Calculated properties

Crystal & Space group & Case & Method & Remark & Isotropic ⁹¹Zr hyperfine coupling a [MHz] \\
\hline
monoclinic ZrO$_{2}$ & No. 14 & substitutional fluorine on the oxygen site paired with a fluorine interstitial defect, charge -1, spin 1/2, on the O site with 3 Zr at a mean 2.09 Å, about C1 symmetry, nucleus: Zr with 7 O at 2.05 to 2.21 Å, 4.08 Å from the atom with the most spin & DD-PBE0 on HSE06 geometries & hardly checked against measurements for such a metal; much of the isotropic part may be the PAW potential's error; the isotropic part is numerically unsure by about 3 MHz; the orbital term is left out, and may be large; the isotropic part lacks core polarization & -5.85 \\